| compound | case | theory | remark | areal density of Hf(film)–Rh(electrode) contacts [per nm²] | shortest distance from a film hafnium atom to an electrode rhodium atom [Å] | mean contact distance d(Hf_film–Rh_electrode) [Å] |
|---|---|---|---|---|---|---|
| ferroelectric orthorhombic (Pca2_1) Hf₀.₅Zr₀.₅O₂(111) sandwiched between short-circuited Rh(111) electrodes | 6 cation planes thick, ordered alloy, fcc Rh strained to fit the film, abrupt single-domain model, polarization counted from cubic fluorite, with 1/2 H added for each outermost cation at its top interface, polarized away from the top interface, at the interface that the polarization points toward | r²SCAN+rVV10 | not checked against measurements | 13.3 | 2.90 | 3.25 |